With PET-OMAD-S (machine-learned potential), we obtain for Si substituting for In in Hf3InN (Cmcm) (1 in 6) a substitutional energy of -1.05 eV. Calculations on Nb on the Zr site in zirconium rhodium germanide Zr4RhGe (No. 97) (on 1 of 16 sublattice sites) with r2SCAN+SOC (remark: doubtful: it includes the strain energy of another functional's geometry) yield a substitutional energy of 0.57 eV. With hybrid DFT (HSE06), we obtain for Hg on the Cu site (site 1 of 2) in enargite-type Cu3SbS4 (on 1 of 12 sublattice sites) a substitutional energy of 1.38 eV. Calculations on As on the S site (site 3 of 4) in NbS2 (niobium(IV) sulfide) (No. 187) (on 1 of 24 sublattice sites) with rVV10 yield a substitutional energy of 2.00 eV. Calculations on Pd substituting for Rh in HfRh2Ga (P4/mmm) (1 in 16) with hybrid DFT (HSE06) yield a substitutional energy of 0.99 eV. Calculations on Bi on the Zn site in KZnB3O6 (No. 2) (on 1 of 4 sublattice sites) with vdW-DF2 (remark: doubtful: it includes the strain energy of another functional's geometry) yield a substitutional energy of 2.61 eV. Calculations on Mn on the Sc site in ScNiZn4 intermetallic (No. 51) (on 1 of 4 sublattice sites) with N12 (remark: doubtful: it includes the strain energy of another functional's geometry) yield a substitutional energy of 2.10 eV. With DFT (PBEsol), we obtain for S on the Se site in B4 magnesium selenide (on 1 of 18 sublattice sites) a substitutional energy of -0.36 eV. Calculations on In substituting for Cu in delafossite YCuO2 (R-3m) (1 in 13) with DFT (PBEsol) yield a substitutional energy of 0.40 eV. With optB88-vdW, we obtain for Cd substituting for In in In2GaAlTe4 (I-42m) (1 in 8) (remark: doubtful: the cell's symmetry or starting geometry may have kept it from a lower structure) a substitutional energy of 0.64 eV. Calculations on Ga on the Mg site (site 1 of 2) in beta-magnesium molybdate (on 1 of 8 sublattice sites) with hybrid DFT (HSE06) (remark: doubtful: it includes the strain energy of another functional's geometry) yield a substitutional energy of 4.37 eV. Calculations on Cd on the Al site (site 2 of 5) in gallium aluminum arsenide Ga3Al5As8 (No. 6) (on 1 of 10 sublattice sites) with PET-OMAD-S (machine-learned potential) yield a substitutional energy of 1.23 eV. With PET-OMat-S (machine-learned potential), we obtain for Cl on the Se site (next to 1 Cd and 3 Zn) in cadmium zinc selenide CdZnSe2 (No. 5) (on 1 of 18 sublattice sites) a substitutional energy of -0.07 eV. Calculations on Co on the Cu site (next to 5 Al, 2 Cu and 3 Pt) in Pt2Cu3Al4 intermetallic (No. 10) (on 1 of 12 sublattice sites) with hybrid DFT (HSE06) yield a substitutional energy of 0.28 eV. With PET-OMAD-S (machine-learned potential), we obtain for Zr on the Ca site in CaRhAl5 intermetallic (No. 123) (on 1 of 4 sublattice sites) a substitutional energy of -1.34 eV. With MACE-MPA-0 (machine-learned potential), we obtain for Ga substituting for Mo (6-fold site) in Mo3B2 (P4/mbm) (1 in 18) a substitutional energy of 1.64 eV. With r2SCAN+rVV10, we obtain for Ta on the Ni site in wolframite-type nickel(II) molybdate (on 1 of 4 sublattice sites) (remark: not the ground state; doubtful: the run may have ended in a false, metastable or unconverged electronic or spin state) a substitutional energy of -3.52 eV. Calculations on Pb on the Ca site in calcium yttrium scandium selenide CaYSc2Se4 (No. 10) (on 1 of 4 sublattice sites) with r2SCAN+SOC (remark: doubtful: it includes the strain energy of another functional's geometry) yield a substitutional energy of 4.22 eV. With hybrid DFT (HSE06), we obtain for Au on the Al site (site 1 of 2) in D022 titanium trialuminide (on 1 of 27 sublattice sites) a substitutional energy of 0.89 eV. Calculations on P on the S site in barium copper sulfide BaCu3S3 (No. 148) (on 1 of 12 sublattice sites) with DFT (PBEsol) yield a substitutional energy of 1.30 eV. With PET-OMAD-S (machine-learned potential), we obtain for Ge on the C site (site 5 of 8) in TaSiC2 (No. 8) (on 1 of 24 sublattice sites) a substitutional energy of 2.77 eV. Calculations on Cu on the Mg site in MgIn2GeN4 (No. 121) (on 1 of 5 sublattice sites) with hybrid DFT (HSE06) (remark: doubtful: it includes the strain energy of another functional's geometry) yield a substitutional energy of 3.37 eV. Calculations on Si on the Ge site (9-fold site) in scandium nickel germanide Sc3Ni4Ge4 (No. 71) (on 1 of 12 sublattice sites) with hybrid DFT (HSE06) yield a substitutional energy of -0.06 eV. Calculations on Te substituting for Cu in CuO (P42/mmc) (1 in 16) with hybrid DFT (HSE06) yield a substitutional energy of 0.53 eV.